First-principles data

Task: estimate the r2SCAN meta-GGA result for a zinc substitutional on titanium in antiferrodistortive SrTiO3 (q = -2) (remark: such values missed their lab check).
Answer: ΔEB(O 1s) relative to the perfect crystal (initial state, mean of 6 atoms 2.0 Å from the defect centre) -0.18 eV

Q: What does r2SCAN meta-GGA give for a defect pair of a fluorine substitutional on oxygen and a nitrogen substitutional on oxygen in monoclinic ZrO2 (net charge 0, at one O lattice position having 3 Zr atoms 2.05 to 2.16 Å away and another having 4 Zr atoms 2.15 to 2.27 Å away) (remark: such values missed their lab check)?
A: The ΔEB(O 1s) relative to the perfect crystal (initial state, mean of 2 atoms 2.7 Å from the defect centre) is -0.01 eV, the O 1s binding energy shift relative to defect-free bulk in the initial-state approximation (single atom 2.8 Å from the defect centre) is -0.02 eV, the O 1s binding energy shift relative to defect-free bulk in the initial-state approximation (single atom 2.9 Å from the defect centre) is 0.00 eV, the ΔEB(O 1s) relative to the perfect crystal (initial state, mean of 3 atoms 3.1 Å from the defect centre) is -0.01 eV, the O 1s binding energy shift relative to defect-free bulk in the initial-state approximation (single atom 3.3 Å from the defect centre) is 0.05 eV and the O 1s binding energy shift relative to defect-free bulk in the initial-state approximation (single atom 3.9 Å from the defect centre) is 0.16 eV.

Q: What does r2SCAN meta-GGA give for a cobalt substitutional on aluminum in corundum (Al2O3) (q = 0) (remark: such values missed their lab check)?
A: The O 1s BE(defective) − BE(pristine), initial state only, 3-atom mean for the lower-valued of 2 kinds of site at 1.9 Å from the defect centre is 0.15 eV, the mean O 1s BE shift vs. defect-free bulk in the initial-state approximation (3 atoms 1.9 Å from the defect centre, higher-valued of 2 groups at this distance) is 0.46 eV and the ΔEB(O 1s) relative to the perfect crystal (initial state, mean of 3 atoms 3.2 Å from the defect centre) is -0.03 eV.

Task: estimate the r2SCAN meta-GGA result for an aluminum substitutional on tin in cassiterite (SnO2) (q = -1) (remark: such values missed their lab check).
Answer: ΔEB(O 1s) relative to the perfect crystal (initial state, mean of 6 atoms 2.0 Å from the defect centre) -0.83 eV and ΔEB(O 1s) relative to the perfect crystal (initial state, mean of 4 atoms 3.6 Å from the defect centre) -0.37 eV

Task: estimate the r2SCAN meta-GGA result for a defect pair of a fluorine substitutional on oxygen and a vacancy on the oxygen sublattice in monoclinic HfO2 (net charge +1, at one O lattice position having 4 Hf atoms 2.14 to 2.25 Å away and another having 3 Hf atoms 2.04 to 2.14 Å away) (remark: such values missed their lab check).
Answer: O 1s binding energy shift relative to defect-free bulk in the initial-state approximation (single atom 3.6 Å from the defect centre) 0.40 eV, O 1s binding energy shift relative to defect-free bulk in the initial-state approximation (single atom 3.8 Å from the defect centre) 0.37 eV, O 1s binding energy shift relative to defect-free bulk in the initial-state approximation (single atom 3.9 Å from the defect centre) 0.24 eV, O 1s binding energy shift relative to defect-free bulk in the initial-state approximation (single atom 4.6 Å from the defect centre) 0.42 eV and O 1s binding energy shift relative to defect-free bulk in the initial-state approximation (single atom 5.5 Å from the defect centre) 0.32 eV

Task: estimate the r2SCAN meta-GGA result for a defect pair of a fluorine substitutional on oxygen and a vacancy on the hafnium sublattice in monoclinic hafnium zirconium oxide (HfZrO4) (Pc) (-3 charge state, polar o-phase, Hf and Zr ordered on alternate (001) planes, O site with O–Hf = 2.04–2.13 Å (×2) and O–Zr = 2.17 Å (×1)) (remark: such values missed their lab check).
Answer: O 1s binding energy shift relative to defect-free bulk in the initial-state approximation (single atom 3.7 Å from the defect centre) -0.40 eV

Q: What does r2SCAN meta-GGA give for a defect pair of a fluorine substitutional on oxygen and a zirconium substitutional on silicon in alpha-quartz SiO2 (q = +1) (remark: such values missed their lab check)?
A: The O 1s binding energy shift relative to defect-free bulk in the initial-state approximation (single atom 1.8 Å from the defect centre) is 0.50 eV, the O 1s binding energy shift from the defect-free crystal in the initial-state approximation, for one atom 1.9 Å from the defect centre (lower value of 2 site types at this distance) is 0.57 eV, the O 1s BE(defective) − BE(pristine), initial state only, single atom, higher-valued of 2 kinds of site at 1.9 Å from the defect centre is 0.64 eV, the Si 2p binding energy shift relative to defect-free bulk in the initial-state approximation (single atom 3.0 Å from the defect centre) is 0.78 eV, the Si 2p binding energy shift from the defect-free crystal in the initial-state approximation, for one atom 3.3 Å from the defect centre (lower value of 2 site types at this distance) is 0.54 eV and the Si 2p BE(defective) − BE(pristine), initial state only, single atom, higher-valued of 2 kinds of site at 3.3 Å from the defect centre is 0.71 eV.

Task: estimate the r2SCAN meta-GGA result for a defect pair of a germanium substitutional on indium and a nitrogen substitutional on oxygen in bixbyite In2O3 (Ia-3) (net charge 0, on the indium lattice site with 6 In–O bonds of 2.18 Å) (remark: such values missed their lab check).
Answer: O 1s binding energy shift relative to defect-free bulk in the initial-state approximation (single atom 3.7 Å from the defect centre) -0.20 eV and O 1s binding energy shift relative to defect-free bulk in the initial-state approximation (single atom 4.9 Å from the defect centre) 0.16 eV

Task: estimate the r2SCAN meta-GGA result for a defect pair of a tungsten substitutional on indium and fluorine at an interstitial site in monoclinic indium gallium zinc oxide (InGaZnO4) (P2/m) (q = +2 defect on the In lattice site with d(In–O) = 2.17–2.23 Å (×6), Ga/Zn row-ordered model) (remark: such values missed their lab check).
Answer: O 1s binding energy shift relative to defect-free bulk in the initial-state approximation (single atom 0.9 Å from the defect centre) 1.47 eV, O 1s binding energy shift relative to defect-free bulk in the initial-state approximation (single atom 2.2 Å from the defect centre) 1.79 eV, O 1s binding energy shift relative to defect-free bulk in the initial-state approximation (single atom 2.4 Å from the defect centre) 1.54 eV, O 1s binding energy shift relative to defect-free bulk in the initial-state approximation (single atom 2.8 Å from the defect centre) 0.87 eV, O 1s binding energy shift relative to defect-free bulk in the initial-state approximation (single atom 2.9 Å from the defect centre) 1.06 eV and O 1s binding energy shift relative to defect-free bulk in the initial-state approximation (single atom 3.1 Å from the defect centre) 0.97 eV

Q: What does r2SCAN meta-GGA give for a defect pair of a nitrogen substitutional on oxygen and a vacancy on the oxygen sublattice in magnesium oxide (MgO) (q = -1) (remark: such values missed their lab check)?
A: The ΔEB(O 1s) relative to the perfect crystal (initial state, mean of 2 atoms 2.6 Å from the defect centre) is -0.49 eV, the ΔEB(O 1s) relative to the perfect crystal (initial state, mean of 2 atoms 3.3 Å from the defect centre) is -0.34 eV, the ΔEB(O 1s) relative to the perfect crystal (initial state, mean of 2 atoms 3.9 Å from the defect centre) is -0.30 eV and the O 1s binding energy shift relative to defect-free bulk in the initial-state approximation (single atom 4.5 Å from the defect centre) is -0.29 eV.

Task: estimate the r2SCAN meta-GGA result for a bismuth substitutional on zinc in zinc oxide (ZnO) (q = +1) (remark: such values missed their lab check).
Answer: ΔEB(O 1s) relative to the perfect crystal (initial state, mean of 4 atoms 2.2 Å from the defect centre) 0.75 eV and O 1s binding energy shift relative to defect-free bulk in the initial-state approximation (single atom 3.1 Å from the defect centre) 0.61 eV

Task: estimate the r2SCAN meta-GGA result for an oxygen–scandium divacancy in bixbyite Sc2O3 (defect charge -1, Sc site with CN = 6, host d(Sc–O) = 2.08–2.16 Å) (remark: such values missed their lab check).
Answer: O 1s binding energy shift from the defect-free crystal in the initial-state approximation, for one atom 2.3 Å from the defect centre (lower value of 2 site types at this distance) -0.86 eV, O 1s BE(defective) − BE(pristine), initial state only, single atom, higher-valued of 2 kinds of site at 2.3 Å from the defect centre -0.63 eV, O 1s binding energy shift relative to defect-free bulk in the initial-state approximation (single atom 2.8 Å from the defect centre) -0.96 eV, O 1s binding energy shift relative to defect-free bulk in the initial-state approximation (single atom 2.9 Å from the defect centre) -1.01 eV, O 1s binding energy shift relative to defect-free bulk in the initial-state approximation (single atom 3.2 Å from the defect centre) 0.19 eV and O 1s binding energy shift relative to defect-free bulk in the initial-state approximation (single atom 3.3 Å from the defect centre) -0.96 eV

Q: What does r2SCAN meta-GGA give for a molybdenum substitutional on germanium in rutile GeO2 (P42/mnm) (q = +2) (remark: such values missed their lab check)?
A: The mean O 1s BE shift vs. defect-free bulk in the initial-state approximation (4 atoms 3.4 Å from the defect centre, higher-valued of 2 groups at this distance) is 0.68 eV.

Q: What does r2SCAN meta-GGA give for a fluorine substitutional on oxygen in rutile TiO2 (q = +1) (remark: such values missed their lab check)?
A: The O 1s binding energy shift relative to defect-free bulk in the initial-state approximation (single atom 4.0 Å from the defect centre) is 0.20 eV and the ΔEB(O 1s) relative to the perfect crystal (initial state, mean of 2 atoms 4.6 Å from the defect centre) is -0.08 eV.

Task: estimate the r2SCAN meta-GGA result for a carbon substitutional on oxygen in β-Ga2O3 (C2/m) (defect charge +4, O site with CN = 3, host d(O–Ga) = 1.84–1.94 Å) (remark: such values missed their lab check).
Answer: O 1s binding energy shift from the defect-free crystal in the initial-state approximation, for one atom 1.6 Å from the defect centre (lower value of 2 site types at this distance) 2.61 eV, O 1s BE(defective) − BE(pristine), initial state only, single atom, higher-valued of 2 kinds of site at 1.6 Å from the defect centre 3.54 eV, O 1s binding energy shift relative to defect-free bulk in the initial-state approximation (single atom 2.5 Å from the defect centre) 3.62 eV, O 1s binding energy shift relative to defect-free bulk in the initial-state approximation (single atom 2.8 Å from the defect centre) 1.15 eV, ΔEB(O 1s) relative to the perfect crystal (initial state, mean of 2 atoms 3.1 Å from the defect centre) 1.46 eV and O 1s binding energy shift relative to defect-free bulk in the initial-state approximation (single atom 3.4 Å from the defect centre) 1.90 eV